DFT results

With r2SCAN molecular dynamics, we obtain for the recoil ejection of Mo from the surface of clean Mo(110) surface after addition of 3.6 S/nm² (Mo kicked along the outward surface normal with 8.081 eV, bonded by 10 Mo-Mo and 1 Mo-S bonds, 1.68 Å beneath the topmost atom, 0.84 nm² supercell, T = 0 K, single trajectory) a normal kinetic energy of the Mo atom at 14.41 fs of 6.98 eV, a normal kinetic energy of the Mo atom at 26.91 fs of 5.71 eV, a normal kinetic energy of the Mo atom at 43.68 fs of 4.44 eV, a normal kinetic energy of the Mo atom at 62.7 fs of 3.38 eV, a normal kinetic energy of the Mo atom at 80.9 fs of 2.51 eV and a normal kinetic energy of the Mo atom at 106.01 fs of 1.67 eV.